DFT results

CsIr₄Ga₄ (P4/mmm, no. 123) was studied in PBEsol, for its lowest face, where its E_surf equals 0.35 J m-2 and its electron work function equals 1.26 eV. Within r²SCAN, a (110)-oriented surface of PaV₂Si₂C (I4/mmm, no. 139) is found to have a work function φ of 3.44 eV. Within r²SCAN+rVV10, a (210)-oriented surface of ordered AcAs₀.₂₅P₀.₇₅ (Pm3̄m, no. 221) is found to have a surface energy γ of 1.09 J m-2. A (010)-oriented surface of strontium pyrotantalate (Cmcm, no. 63) was studied in r²SCAN+rVV10, where its electron affinity (semilocal DFT) equals 3.39 eV and its depth of the valence band maximum below the vacuum level in semilocal DFT equals 6.86 eV.